Computed values

[DFT-PBEsol] cadmium lead sulfide Cd2PbS3 (No. 164): hole effective mass mh* harmonically averaged over directions = 0.468 m0
[r²SCAN+D3(BJ)] hafnium tin platinum telluride HfSnPtTe6 (No. 156), external pressure of 4.5 GPa: a-axis lattice constant = 3.975 angstrom, c = 17.52 angstrom, calculated density = 8.713 g/cm3, average nearest-neighbor distance = 2.804 angstrom, shortest Pt nearest-neighbour distance = 2.660 angstrom, maximum first-shell Pt–neighbour separation r_max = 2.668 angstrom
[DFT-PBEsol] potassium lithium zinc telluride KLiZnTe2 (No. 119): average volume per atom = 27.7 Å3/atom
[MACE-MPA-0 (machine-learned potential)] SnSi8C (No. 160), external pressure of 9 GPa: average volume per atom = 17.9 Å3/atom